First-principles data

compound & symmetry & system & theory & remark & result \\
\hline
niobium(II) oxide (NbO) & Pm-3m & +3% (110) biaxial strain & PBEsol+DMFT & - & maximum PM-phase persistent d-shell moment 0.161 Bohr magnetons; highest instantaneous on-site magnetic moment of the d electrons 1.594 Bohr magnetons; quasiparticle mass enhancement 1.155 \\
ε-Fe2N-type vanadium hemicarbide & - & - & PBEsol+DMFT & - & maximum PM-phase persistent d-shell moment 0.097 Bohr magnetons; highest instantaneous on-site magnetic moment of the d electrons 1.790 Bohr magnetons; quasiparticle mass enhancement 1.222 \\
ThCr2Si2-type LaCo2P2 & - & - & PBEsol+DMFT & - & maximum PM-phase persistent d-shell moment 0.348 Bohr magnetons; highest instantaneous on-site magnetic moment of the d electrons 1.411 Bohr magnetons; quasiparticle mass enhancement 1.568 \\
V2NSb & P63/mmc & lattice parameters set to V2NAs values & PBEsol+DMFT & - & maximum PM-phase persistent d-shell moment 0.310 Bohr magnetons; highest instantaneous on-site magnetic moment of the d electrons 1.809 Bohr magnetons; quasiparticle mass enhancement 1.353 \\
CaRu2Al3 & P4/mmm & - & PBEsol+DMFT & - & maximum PM-phase persistent d-shell moment 0.057 Bohr magnetons; highest instantaneous on-site magnetic moment of the d electrons 1.373 Bohr magnetons; quasiparticle mass enhancement 1.074 \\
Sc2Mn2NiRh3 & Fmmm & - & PBEsol+DMFT & - & maximum PM-phase persistent d-shell moment 3.871 Bohr magnetons; highest instantaneous on-site magnetic moment of the d electrons 3.980 Bohr magnetons \\
MgCu2VTe4 & I-42m & - & PBEsol+DMFT & - & maximum PM-phase persistent d-shell moment 1.743 Bohr magnetons; highest instantaneous on-site magnetic moment of the d electrons 2.407 Bohr magnetons; quasiparticle mass enhancement 2.797 \\
TiAg3 & P63/mmc & +2% (0001) biaxial strain & PBEsol+DMFT & - & maximum PM-phase persistent d-shell moment 0.887 Bohr magnetons; highest instantaneous on-site magnetic moment of the d electrons 1.866 Bohr magnetons; quasiparticle mass enhancement 1.683 \\
nickel(II) stannate (NiSnO3) & R-3 & -0.75% axial strain in the [11-20] direction & PBEsol+DMFT & - & maximum PM-phase persistent d-shell moment 1.890 Bohr magnetons; highest instantaneous on-site magnetic moment of the d electrons 1.920 Bohr magnetons \\
Mn2FeAl & P4/mmm & - & PBEsol+DMFT & - & maximum PM-phase persistent d-shell moment 1.880 Bohr magnetons; highest instantaneous on-site magnetic moment of the d electrons 2.615 Bohr magnetons \\
VMo5 & Cmmm & - & PBEsol+DMFT & - & maximum PM-phase persistent d-shell moment 0.135 Bohr magnetons; highest instantaneous on-site magnetic moment of the d electrons 1.826 Bohr magnetons; quasiparticle mass enhancement 1.130 \\
WNi2Cu & P4/mmm & - & PBEsol+DMFT & - & maximum PM-phase persistent d-shell moment 0.053 Bohr magnetons; highest instantaneous on-site magnetic moment of the d electrons 1.022 Bohr magnetons; quasiparticle mass enhancement 1.256 \\
WRu2Ni & P4/mmm & +2% axial strain in the [001] direction & PBEsol+DMFT & - & maximum PM-phase persistent d-shell moment 0.109 Bohr magnetons; highest instantaneous on-site magnetic moment of the d electrons 1.532 Bohr magnetons; quasiparticle mass enhancement 1.214 \\
LaYIrPd & F-43m & - & PBEsol+DMFT & - & maximum PM-phase persistent d-shell moment 0.000 Bohr magnetons; highest instantaneous on-site magnetic moment of the d electrons 0.723 Bohr magnetons; quasiparticle mass enhancement 1.004 \\
NbIr2Al & Fm-3m & - & PBEsol+DMFT & - & maximum PM-phase persistent d-shell moment 0.168 Bohr magnetons; highest instantaneous on-site magnetic moment of the d electrons 1.671 Bohr magnetons; quasiparticle mass enhancement 1.044 \\
diruthenium trisilicide (Ru2Si3) & I4/mmm & - & PBEsol+DMFT & - & maximum PM-phase persistent d-shell moment 0.248 Bohr magnetons; highest instantaneous on-site magnetic moment of the d electrons 1.438 Bohr magnetons; quasiparticle mass enhancement 1.327 \\
Ti2GaN & R-3m & 20 GPa & PBEsol+DMFT & - & maximum PM-phase persistent d-shell moment 0.063 Bohr magnetons; highest instantaneous on-site magnetic moment of the d electrons 1.546 Bohr magnetons; quasiparticle mass enhancement 1.160 \\
NbNi & P21/m & lattice parameters set to MoNi values & PBEsol+DMFT & - & maximum PM-phase persistent d-shell moment 0.132 Bohr magnetons; highest instantaneous on-site magnetic moment of the d electrons 1.737 Bohr magnetons; quasiparticle mass enhancement 1.237 \\
VSe4 & P4/mcc & on the lattice of NbSe4 & PBEsol+DMFT & - & maximum PM-phase persistent d-shell moment 0.458 Bohr magnetons; highest instantaneous on-site magnetic moment of the d electrons 1.887 Bohr magnetons; quasiparticle mass enhancement 1.455 \\
Ta2NbWC3 & R3m & - & PBEsol+DMFT & - & maximum PM-phase persistent d-shell moment 0.000 Bohr magnetons; highest instantaneous on-site magnetic moment of the d electrons 1.652 Bohr magnetons; quasiparticle mass enhancement 1.011 \\
Ba2CuAuO4 & P4/mmm & - & PBEsol+DMFT & - & maximum PM-phase persistent d-shell moment 0.019 Bohr magnetons; highest instantaneous on-site magnetic moment of the d electrons 0.476 Bohr magnetons; quasiparticle mass enhancement 1.001 \\
TiAlN2 & I41/amd & - & PBEsol+DMFT & - & maximum PM-phase persistent d-shell moment 0.139 Bohr magnetons; highest instantaneous on-site magnetic moment of the d electrons 1.432 Bohr magnetons; quasiparticle mass enhancement 1.239 \\
Rh3Ge2 & P-3m1 & - & PBEsol+DMFT & - & maximum PM-phase persistent d-shell moment 0.035 Bohr magnetons; highest instantaneous on-site magnetic moment of the d electrons 1.179 Bohr magnetons; quasiparticle mass enhancement 1.098 \\
sulvanite-type copper vanadium telluride & - & - & PBEsol+DMFT & - & maximum PM-phase persistent d-shell moment 0.079 Bohr magnetons; highest instantaneous on-site magnetic moment of the d electrons 1.889 Bohr magnetons \\
columbium (Nb) & - & -2% (001) biaxial strain & PBEsol+DMFT & - & maximum PM-phase persistent d-shell moment 0.140 Bohr magnetons; highest instantaneous on-site magnetic moment of the d electrons 1.741 Bohr magnetons; quasiparticle mass enhancement 1.119 \\
SrZrCo2 & P4/mmm & - & PBEsol+DMFT & - & maximum PM-phase persistent d-shell moment 0.462 Bohr magnetons; highest instantaneous on-site magnetic moment of the d electrons 1.456 Bohr magnetons; quasiparticle mass enhancement 1.892 \\
TiSTe & P-6m2 & - & PBEsol+DMFT & - & maximum PM-phase persistent d-shell moment 0.182 Bohr magnetons; highest instantaneous on-site magnetic moment of the d electrons 1.593 Bohr magnetons; quasiparticle mass enhancement 1.120 \\
Sr2MnCdO2Se2 & Cm & lattice parameters set to Sr2MnZnO2Se2 values & PBEsol+DMFT & - & maximum PM-phase persistent d-shell moment 4.756 Bohr magnetons; highest instantaneous on-site magnetic moment of the d electrons 4.782 Bohr magnetons \\
Ni2GaSb & P-6m2 & - & PBEsol+DMFT & - & maximum PM-phase persistent d-shell moment 0.049 Bohr magnetons; highest instantaneous on-site magnetic moment of the d electrons 0.983 Bohr magnetons; quasiparticle mass enhancement 1.221 \\
Sr2FeAuO6 & R-3 & - & PBEsol+DMFT & not the ground state & maximum PM-phase persistent d-shell moment 3.769 Bohr magnetons; highest instantaneous on-site magnetic moment of the d electrons 3.928 Bohr magnetons \\
Rh2Sn3Pb & Fmm2 & at 12 GPa & PBEsol+DMFT & - & maximum PM-phase persistent d-shell moment 0.000 Bohr magnetons; highest instantaneous on-site magnetic moment of the d electrons 1.138 Bohr magnetons; quasiparticle mass enhancement 1.053 \\
GdPd2In & Immm & - & PBEsol+DMFT & - & maximum PM-phase persistent d-shell moment 0.000 Bohr magnetons; highest instantaneous on-site magnetic moment of the d electrons 0.730 Bohr magnetons; quasiparticle mass enhancement 1.010 \\